First-principles data

Crystal & Space group & System & Functional & Remark & Result \\
\hline
orthorhombic NbSi$_4$W (100) & No. 65 & 4.6 Å thick film & DFT (PBEsol) & doubtful & DOS within ~0.2 eV of E$_F$ 0.730 states/eV per atom \\
orthorhombic PtSn$_4$ (001) & No. 68 & 6.5 Å thick film & DFT (PBE) & - & DOS within ~0.2 eV of E$_F$ 0.521 states/eV per atom \\
monoclinic Se$_4$SnTa & No. 10 & - & r²SCAN+rVV10 & - & DOS within ~0.2 eV of E$_F$ 0.390 states/eV per atom \\
TiVO4 & Cmmm & - & DFT (PBEsol) & - & DOS within ~0.2 eV of E$_F$ 0.464 states/eV per atom; spin polarization P close to the Fermi level 97.33 %; maximum spin magnetic moment on a single atom 0.917 μ_B \\
rhombohedral CHfNTa (11$\bar{2}$0) & No. 160 & 6.3 Å thick film & rev-vdW-DF2 & - & DOS within ~0.2 eV of E$_F$ 0.407 states/eV per atom \\
L12 LaPd$_3$ (111) & No. 221 & 4.8 Å thick film & DFT (r2SCAN) & - & DOS within ~0.2 eV of E$_F$ 0.305 states/eV per atom \\
rhombohedral As$_2$CdSn (11$\bar{2}$0) & No. 166 & 8.0 Å thick film & DFT-LDA & - & DOS within ~0.2 eV of E$_F$ 0.443 states/eV per atom \\
Heusler AlMn$_2$V (110) & No. 225 & 4.1 Å thick film & DFT (PBE) & doubtful & DOS within ~0.2 eV of E$_F$ 0.845 states/eV per atom; spin polarization P close to the Fermi level -44.10 %; maximum spin magnetic moment on a single atom 2.207 μ_B \\
monoclinic NiSSe (001) & No. 14 & 5.7 Å thick film & DFT (PBEsol) & doubtful & DOS within ~0.2 eV of E$_F$ 0.474 states/eV per atom \\
orthorhombic CoGeNiSi (010) & No. 31 & 15.8 Å thick film & DFT (PBEsol) & - & DOS within ~0.2 eV of E$_F$ 0.635 states/eV per atom \\
HfZrS3Te & Cm & sheet, 1 layer & PBE+D3(BJ) & doubtful & DOS within ~0.2 eV of E$_F$ 0.117 states/eV per atom \\
Cu (110) & - & 5.1 Å thick film & DFT (PBEsol) & doubtful & DOS within ~0.2 eV of E$_F$ 0.380 states/eV per atom \\
Au & - & (311) film, about 9 Å thick & DFT (PBE) & - & DOS within ~0.2 eV of E$_F$ 0.320 states/eV per atom \\
tetragonal ordered Zr$_{0.5}$Ti$_{0.5}$N (110) & No. 123 & 4.4 Å thick film & DFT (PBEsol) & - & DOS within ~0.2 eV of E$_F$ 0.525 states/eV per atom \\
α-Sn & Fd-3m & - & DFT (PBEsol) & - & DOS within ~0.2 eV of E$_F$ 0.064 states/eV per atom \\
Ca2CuO2Cl2 & I4/mmm & (100) surface, 9.5 Å film & AM05 & - & DOS within ~0.2 eV of E$_F$ 0.226 states/eV per atom \\
VSnS4 & P2/m & sheet, 3 layers & DFT-LDA & - & DOS within ~0.2 eV of E$_F$ 0.469 states/eV per atom; spin polarization P close to the Fermi level 37.41 %; maximum spin magnetic moment on a single atom 0.583 μ_B \\
CuSe & - & (110)-oriented film, t ≈ 8 Å, outermost Se atoms replaced with O & DFT (r2SCAN) & - & DOS within ~0.2 eV of E$_F$ 0.871 states/eV per atom \\
tetragonal BFe (110) & No. 141 & 6.2 Å thick film & DFT (PBEsol) & - & DOS within ~0.2 eV of E$_F$ 0.604 states/eV per atom; spin polarization P close to the Fermi level -30.05 %; maximum spin magnetic moment on a single atom 1.654 μ_B \\
CuPt-ordered In2AsSb & R3m & - & r²SCAN+D3(BJ) & - & DOS within ~0.2 eV of E$_F$ 0.027 states/eV per atom \\
MnP-type GeNi (100) & - & 10.6 Å thick film & r²SCAN+rVV10 & - & DOS within ~0.2 eV of E$_F$ 0.423 states/eV per atom \\
trigonal NiPdSeTe & No. 156 & - & DFT-LDA & - & DOS within ~0.2 eV of E$_F$ 0.597 states/eV per atom; avg. Fermi velocity v$_F$ 4.309 10⁵ m/s \\
NiRu & P4/mmm & (110) surface, 5.4 Å film & DFT (r2SCAN) & - & DOS within ~0.2 eV of E$_F$ 1.498 states/eV per atom \\
rhombohedral ReRu (11$\bar{2}$0) & No. 166 & 5.4 Å thick film & DFT (PBEsol) & - & DOS within ~0.2 eV of E$_F$ 0.860 states/eV per atom \\
orthorhombic TaW$_3$ (010) & No. 65 & 6.8 Å thick film & rev-vdW-DF2 & - & DOS within ~0.2 eV of E$_F$ 0.862 states/eV per atom \\
trigonal CuP$_3$Si$_2$ (11$\bar{2}$0) & No. 156 & 5.6 Å thick film & DFT (PBE) & - & DOS within ~0.2 eV of E$_F$ 0.457 states/eV per atom \\
rhombohedral BrHg$_2$P & No. 160 & isolated sheet, thickness of 2 layers & DFT-LDA & - & DOS within ~0.2 eV of E$_F$ 0.121 states/eV per atom \\
CoNiSi4 & C2/m & (100) surface, 6.2 Å film & DFT (PBEsol) & doubtful & DOS within ~0.2 eV of E$_F$ 0.228 states/eV per atom \\
rhombohedral BPTa$_2$ (11$\bar{2}$0) & No. 166 & 8.3 Å thick film & DFT (PBEsol) & - & DOS within ~0.2 eV of E$_F$ 0.562 states/eV per atom \\
WNb & Cmmm & (010) surface, 4.6 Å film & DFT (PBE) & - & DOS within ~0.2 eV of E$_F$ 1.275 states/eV per atom \\
BeFeNiSi & - & (110)-oriented film, t ≈ 8 Å, outermost Be atoms replaced with Zn & DFT (PBEsol) & - & DOS within ~0.2 eV of E$_F$ 0.606 states/eV per atom; spin polarization P close to the Fermi level -24.68 % \\
tetragonal Hf$_4$NiP (101) & No. 124 & 6.0 Å thick film & DFT (PBEsol) & - & DOS within ~0.2 eV of E$_F$ 1.020 states/eV per atom \\